optB88-vdW predicts that GeSiO4 in I-4, No. 82 has a modulus of rigidity (Hill average) of 22.93 GPa, a Young's modulus E in the Hill approximation of 56.65 GPa, an elastic constant C11 of 66.98 GPa, an elastic constant C12 of -2.27 GPa and an elastic constant C13 of 37.18 GPa. PW91 predicts that TaW in R-3m has a mean density of states in a window of roughly ±0.2 eV centred on EF of 0.925 states/eV per atom, an average vF of 5.633 10⁵ m/s and an energy difference ΔE with respect to the Cmmm phase of 378.8 meV atom⁻¹. PBEsol predicts that PbSiGe2 in P-4m2 (-1.2% uniaxial strain along [100]) has an atomic volume of 26 Å3/atom. AM05 predicts that Mg2CdZnO4 in Pm, No. 6 has an E_form of -1.9 eV atom⁻¹. CHGNet 0.3.0 (machine-learned potential) predicts that FeSi-type ruthenium monosilicide (-0.75% biaxial strain parallel to (001)) has an atomic volume of 13 Å3/atom. LDA predicts that SiGe in P6_3/mmc, No. 194 (under uniaxial strain of +2.4% in the [11-20] direction) has an atomic volume of 21 Å3/atom. PBEsol predicts that HfZrS4 in P-4m2, No. 115 has a volumetric mass density of 5.544 g/cc, an average distance from each atom to its closest neighbor of 2.524 Å, an a of 4.348 Å, a unit-cell parameter c of 6.303 Å and an average Zr-site bond length (4 nearest neighbors) of 2.530 Å. LDA predicts that Mg7V in I4/mmm, No. 139 has a magnetic moment of 0.0 μ_B/atom. PBEsol predicts that SiAl2 in P-3m1 (on the lattice of GaAl2) (remark: doubtful: the k-mesh, or the interpolation on it, may be too coarse) has a mean density of states in a window of roughly ±0.2 eV centred on EF of 0.444 states/eV per atom. LAK gives Co4Pd3Ni in Amm2 (remark: doubtful: it includes the strain energy of another functional's geometry) an E_form of 0.1 eV atom⁻¹. r²SCAN gives RuTaCN in P6_3mc, No. 186 (at the lattice parameters of RuMoCN) an average distance from each atom to its closest neighbor of 2.058 Å and an average Ta-site bond length (6 nearest neighbors) of 2.191 Å. r²SCAN predicts that IrAgCd4Al2 in R3m (on the lattice of IrAgCd4In2) has a mean density of states in a window of roughly ±0.2 eV centred on EF of 0.318 states/eV per atom. r²SCAN gives W2GeSi3 in P2/m an atomic volume of 14 Å3/atom. MACE-MPA-0+D3(BJ) (machine-learned potential) gives Ga4AsSb3 in R3m (+4.5% biaxial strain in the (0001) plane) an atomic volume of 29 Å3/atom. PBE predicts that NdCo4Si2 in P4_2/mnm, No. 136 has an a of 7.264 Å and a unit-cell parameter c of 3.618 Å. HSE06 predicts that ScInGaN3 in P-3m1, No. 164 (at the lattice parameters of ScInAlN3) has a calculated smallest direct gap of 2.354 eV. rev-vdW-DF2 gives LiSbO2 in P4mm, No. 99 (under uniaxial strain of -1.6% in the [110] direction) an a of 3.760 Å, a unit-cell parameter c of 4.158 Å, a volumetric mass density of 4.541 g/cc, an average distance from each atom to its closest neighbor of 1.987 Å, a minimum distance from Sb to its nearest neighbors of 2.098 Å and a longest Sb–X distance (X = first-shell neighbor) of 2.098 Å. PBEsol predicts that Zr3CN2 in C2/m, No. 12 (ordered C2/m structure with 50% unlike-atom pairs) has an atomic volume of 12 Å3/atom. r²SCAN gives AlCo3 in P-6m2, No. 187 a mean density of states in a window of roughly ±0.2 eV centred on EF of 0.710 states/eV per atom, an average vF of 3.179 10⁵ m/s, a spin polarisation in the vicinity of the Fermi level of -48.85 % and a maximum atom-resolved spin moment of 1.959 μB. PBEsol gives TlGaPAs in R3m (on the lattice of InGaPAs) an average distance from each atom to its closest neighbor of 2.415 Å and an average Tl-site bond length (4 nearest neighbors) of 2.565 Å. PET-OMat-S (machine-learned potential) predicts that α-sodium aluminum dioxide in R-3m, No. 166 (+2.4% biaxial strain parallel to (0001), zero out-of-plane strain) has an E(ε) − E(0) of 13.33 meV atom⁻¹ and an average in-plane normal stress (+ tensile, − compressive) of 8.652 GPa. LDA predicts that GaAlP2 in P-4m2, No. 115 has an average ε∞ of 9.800 and a mean long-wavelength refractive index of 3.131. PBEsol predicts that rock-salt cadmium(II) selenide has a calculated VBM–CBM gap of 0.0 eV. As measured, CdSe (P63mc) has a band gap of 1.75 eV (298 K). WC gives HfTiTaN3 in P3m1, No. 156 an E_form of -1.9 eV atom⁻¹.